| Crystal | Symmetry | Case | Functional | Remark | Result |
|---|---|---|---|---|---|
| ZrZn2Ge | P4/mmm | - | DFT (LDA) | - | density of states within about 0.2 eV of the Fermi level 0.293 states/eV per atom; mean Fermi velocity 7.756 10⁵ m/s |
| BaSbSi | P-6m2 | - | rev-vdW-DF2 | - | formation energy -0.38 eV/atom |
| Na2CdF6 | Fm-3m | - | PET-MAD-S 1.6 (machine-learned potential) | - | lowest optical phonon at the zone centre (negative if imaginary) -126.6 cm⁻¹ |
| Ni3Cu2Ge | Cmmm | - | MACE-MPA-0 (machine-learned potential) | - | lowest optical phonon at the zone centre (negative if imaginary) 121.6 cm⁻¹ |
| NaScPb2O6 | R3 | - | DFT-PBEsol | - | formation energy -1.69 eV/atom |
| GaB5P6 | P31m | - | PET-MAD-S 1.6 (machine-learned potential) | - | longitudinal speed of sound in a polycrystal 9.799 km/s; transverse speed of sound in a polycrystal 6.143 km/s; elastic Debye temperature 859.2 K |
| Sc2FeCuCo4C2 | I4/mmm | at 2 GPa | SevenNet-l3i5 (machine-learned potential) | - | lowest optical phonon at the zone centre (negative if imaginary) -130.5 cm⁻¹ |
| Nb2V3Al | R-3m | +2.4% biaxial strain parallel to (11-20), zero out-of-plane strain | DFT (LDA) | - | density of states within about 0.2 eV of the Fermi level 1.121 states/eV per atom |
| Ga5Al2PAs6 | R3m | - | GW (G₀W₀@HSE06) | - | calculated band gap 2.03 eV |
| NaLiCdO2 | P3m1 | +3% biaxial strain in the (11-20) plane, other dimensions held | DFT-PBEsol | doubtful | static dielectric constant 12.6 |
| CdCo3O4 | P-4m2 | - | hybrid DFT (HSE06) | not the ground state; without LO-TO splitting | highest zone-center phonon 542 cm-1 |
| Cu3AsTe2Se2 | C2 | +3% uniaxial strain along [001] | DFT (r2SCAN) | - | lattice constant a 12.74 Å; lattice constant b 5.715 Å; lattice constant c 5.952 Å; density 5.863 g/cm³; mean distance to the nearest neighbour 2.442 Å; shortest distance from As to its first shell of neighbours 2.504 Å |